| Compound | System | Functional | Remark | Result |
|---|---|---|---|---|
| EtI adsorbed on Ru(0001), with a full layer of H in fcc hollows | coverage 0.99 per nm², intact | r²SCAN+rVV10 | - | q_ads (Bader, net) 0.03 e; adsorbate-induced work function change -0.21 eV |
| NF3 adsorbed on bare W(110) | coverage 0.88 per nm², intact | r²SCAN+rVV10 | at best metastable, as a reacted form is lower in r2SCAN+rVV10 | q_ads (Bader, net) -0.18 e; adsorbate-induced work function change -0.22 eV |
| SiH2Br adsorbed on Mo/Si-terminated tetragonal MoSi2(110) | - | rev-vdW-DF2 | some starts fell apart, so it may be short-lived | total net Bader charge summed over the adsorbate atoms -0.38 e; adsorption-induced work function change at a coverage of one adsorbate per 1.25 nm² 0.30 eV; wavenumber of the stiffest harmonic adsorbate mode 2080 cm^-1 |
| bis(1-dimethylamino-2-methyl-2-propoxo)tin adsorbed on bare Cu(111) | coverage 0.67 per nm², intact | r²SCAN+rVV10 | partly dissociated, with a bond stretched by over 18% | q_ads (Bader, net) 0.15 e; adsorbate-induced work function change -1.79 eV |
| (CH3)3CNH(ads) on TiN(100) with N/Ti termination | - | rev-vdW-DF2 | - | total net Bader charge summed over the adsorbate atoms -0.53 e; adsorption-induced work function change at a coverage of one adsorbate per 1.07 nm² -0.06 eV; wavenumber of the stiffest harmonic adsorbate mode 3374 cm^-1 |
| CH2CHCHC adsorbed on Si-terminated TiSi(210) (axes b < c < a) | - | rev-vdW-DF2 | - | total net Bader charge summed over the adsorbate atoms -1.66 e; adsorption-induced work function change at a coverage of one adsorbate per 0.97 nm² -0.12 eV; wavenumber of the stiffest harmonic adsorbate mode 3103 cm^-1 |
| Ta(CH3)2(NH3)Cl2 adsorbed on the N termination of epsilon-TaN(10-11) | - | rev-vdW-DF2 | - | total net Bader charge summed over the adsorbate atoms -0.26 e; adsorption-induced work function change at a coverage of one adsorbate per 1.12 nm² -0.91 eV; wavenumber of the stiffest harmonic adsorbate mode 3459 cm^-1 |
| OH adsorbed on Mo(110) precovered with 6.2 O per nm² | 1.12 nm² cell | rev-vdW-DF2 | - | total net Bader charge summed over the adsorbate atoms -0.59 e; change in work function due to adsorption -0.40 eV; wavenumber of the stiffest harmonic adsorbate mode 3611 cm^-1 |